According to r2SCAN+rVV10, K2CrHf2Se6 [C2/m] has a nearest-neighbour bond length d(Cr–Se) of 2.60 Å, a nearest-neighbour bond length d(Hf–Se) of 2.65 Å and a nearest-neighbour bond length d(K–Se) of 3.23 Å.
According to r²SCAN, La2Pd4GaAl [No. 164] has a nearest-neighbour bond length d(Pd–Al) of 2.63 Å, a nearest-neighbour bond length d(Pd–Ga) of 2.63 Å and a nearest-neighbour bond length d(La–Pd) of 3.07 Å.